DFT results

TaMoReSe6 in Cm, ultrathin sheet, 2 layers by r2SCAN+D3(BJ) (remark: doubtful) => ionization potential (IP) 5.11 eV
TiCoAl4, (010) thin film, about 10 Å thick (on the ordered crystal's own axes), with Ge for the outermost Al by PBEsol => electron work function 4.40 eV
SrHfO3 in R-3c, Hf_Sr[0] center, 40-atom cell by evGW@r2SCAN => theoretical maximum bandgap in the neighbourhood of the Fermi energy 3.462 eV, theoretical electronic gap between occupied and empty levels 2.833 eV; vs expt.: undoped SrHfO3 (cubic perovskite, Pm-3m): band gap = 6.1 eV
InGaAl2N4 in Pm, V_Al[0] center (site 3 of 4), 32-atom cell, from the pure elements by HSE06 (remark: doubtful: it includes the strain energy of another functional's geometry) => E_form 8.93 eV
(1 0 0)-oriented ZrMo2B4 surface in Immm, 7.8 Å film by mBEEF (remark: doubtful: it includes the strain energy of another functional's geometry) => surface energy per unit area 3.07 J/m^2
(11-20)-oriented Zr2GaC surface in R3m, 8.2 Å film by HSE06 => density of states within about 0.2 eV of the Fermi energy 0.470 states/eV per atom
MgLaAgIn in F-43m, Sn substituting for In, 1 in 8 by HSE06 => density of states within about 0.4 eV of the Fermi energy 0.343 states/eV per atom
RbK2I3 in P-3m1 by r2SCAN+rVV10+SOC (remark: doubtful: it includes the strain energy of another functional's geometry) => formation energy from the elements -1.88 eV atom⁻¹
MgHg2S3 in Cmc21, (100) surface, 6.1 Å film by r2SCAN => ionization potential (IP) 6.30 eV
(1 0 0)-oriented PbSe2 surface in I4/mcm, 12.8 Å film by TASK => EA 4.13 eV
LuSBr in Pmmn, Br_S[0] center, 24-atom cell by r2SCAN+rVV10 => theoretical maximum bandgap in the neighbourhood of the Fermi energy 3.048 eV, theoretical electronic gap between occupied and empty levels 0.000 eV
Sn2GeCl8 in P2_1/c by r2SCAN+rVV10 => hole effective mass (harmonic mean over directions) 1.093 mₑ, ΔE_mix vs. P21/c Sn3Cl8 and P21/c Ge3Cl8 23.56 meV/atom
CaPd2Ga3 in P6/mmm, V_Pd[0] center, 36-atom cell, from the pure elements by PBEsol => E_form 1.64 eV
(1 0 0)-oriented PbO2 surface in C2/m, 7.8 Å film by TM => ionization potential (IP) 7.50 eV
CrMo2CN2 in P-6m2 by PBEsol => lowest ω_opt(Γ) (< 0 if imaginary) 181.6 1/cm
(1 0 0)-oriented IrB2 surface in Pmmn, 7.8 Å film by TM => electron work function 5.18 eV